{"formula": "gas-phase dissociation CF3CF2CHF2⁺ → n-C3F7 + H⁺", "case": "parent molecule: 1,1,1,2,2,3,3-heptafluoropropane", "xc": "ωB97M-V//ωB97X-D3(BJ)", "remark": "not checked against measurements", "dissociation energy at 0 K [eV]": 6.06}
{"formula": "splitting of surface-bound NH into hydrogen and nitrogen adatoms on the (111) face of rhodium already carrying 7.9 NH per square nanometer", "case": "1.01 nm² cell", "xc": "r2SCAN+rVV10//rev-vdW-DF2", "remark": "the same calculation in rev-vdW-DF2 missed its lab check on clean surfaces' barriers; the layer rearranges into a higher form than its reference, and a lower one may exist; the slab's lower magnetic state isn't used", "reaction barrier measured from the adsorbed reactant [eV]": 1.23, "reverse activation barrier from the separately adsorbed products [eV]": 0.99, "ΔΔE_TS (covered − clean, each vs. gas phase) [eV]": 1.45}
{"formula": "loss of one H atom from adsorbed CH3CHCHC to the surface, forming CH2CHCHC* and H*, on Si-terminated NbSi2(10-12)", "xc": "rev-vdW-DF2", "C–H distance in the transition state, breaking bond [Å]": 1.72, "modulus of the imaginary harmonic frequency of the transition structure on a rigid slab [cm-1]": 524, "net adsorbate charge at the transition state from Bader analysis [e]": -1.93, "zero-point energy correction to the forward activation energy [eV]": -0.16}
{"formula": "a-SiO2 (4.1 OH/nm²)", "case": "MoO2Cl2 adsorbed on a full inhibitor layer of trimethoxy(propyl)silane (bound by Si(nPr)(OMe)3 + H* → SiC5H13O2* + CH4O; 2.8 per nm²), less one molecule per cell,, 1.45 nm² cell, gas at 10 Pa", "xc": "transition-state theory on optB88-vdW//r2SCAN+rVV10", "remark": "not checked against measurements; one patch of a glass that a learned potential made; the slab has a lower form; with estimated vibrations", "common logarithm of the fraction of sites occupied by the intact molecule at equilibrium at 400 °C, disregarding reactions": -6.5}